Computed values

When MgPbS<sub>4</sub>SnZn (space group P2/m) is calculated with r2SCAN, the avg. distance from Mg to its 6 NNs is 2.654 Å and the avg. distance from Zn to its 6 NNs is 2.602 Å.
We ran r2SCAN on CdMg<sub>2</sub>SnTe<sub>4</sub> (space group P2/m) and found that its avg. distance from Mg to its 6 NNs is 2.996 Å.
We ran PBEsol on Mg2Sn2Se3Te (space group Cm) and found that its avg. distance from Mg to its 6 NNs is 2.860 Å.